Simulation summary

| Formula | Case | Functional | Remark | Result |
|---|---|---|---|---|
| methylated amorphous SiO2 (a model of SiOCH), with 2.8 Si-CH3 and 1.4 OH per nm², carrying the product of O-H* + MoF6 → O-MoF5* + HF | reaction MoF5* + H2 → MoHF4* + HF, 1.45 nm² cell | ωB97M-V//r2SCAN+rVV10 | not checked against measurements; one patch of a glass that a learned potential made; the slab may have a lower form | activation barrier from the adsorbed state 1.67 eV; saddle-point energy relative to the isolated reactants 1.57 eV; final-state energy with products adsorbed, relative to reactants at infinite separation 0.51 eV; ΔE, separated reactants → separated products 1.03 eV; ΔE_des (gaseous product) 0.51 eV |
| Cl-capped silicon (100)-(2×1) surface, one Cl on each atom of the dimers | reaction Mo(CO)6 → Mo(CO)5* + CO, in-plane cell area 1.18 nm² | r2SCAN+rVV10 | this method missed its lab check on barriers | activation barrier from the adsorbed state 1.55 eV; saddle-point energy relative to the isolated reactants 1.21 eV |
| unpassivated clean AlN(101̄0) surface | reaction Ga(CH3)3(g) → Ga(CH3)2* + CH3* (dissociative adsorption; Ga(CH3)2 goes to the N atom and CH3 to the Al atom) at two bonded surface atoms (bare Al and bare N), in-plane supercell area 1.23 nm² | r2SCAN+rVV10 | this method missed its lab check on barriers; no saddle was found | activation energy from the start of the reaction path 0.00 eV |
| otherwise clean germanium (001)-(2×1) surface | reaction Cl* + H* → HCl(g) (recombinative desorption) at neighbouring atoms of two dimers in one row (Ge-Cl and Si-H), in-plane supercell area 2.56 nm² | HSE06-D3(BJ)//r2SCAN+rVV10 | r2SCAN+rVV10 missed its lab check on barriers; no saddle was found | forward activation energy 2.06 eV |
| TiN (100), bare | reaction [C6H5S]* + Ru(EtCp)2 → EtCp* + [C6H5S]Ru(EtCp) (Ru(EtCp)2 = bis(ethylcyclopentadienyl)ruthenium) at a full inhibitor layer of benzenethiol (bound by PhSH → C6H5S* + ½ H2; 2.8 per nm²), less one molecule per cell,, in-plane cell area 1.78 nm² | rev-vdW-DF2//r2SCAN+rVV10 | not checked against measurements; a lower path may exist; from a constrained structure, not a true saddle; its electronic state is in doubt | activation barrier from the adsorbed state 3.02 eV |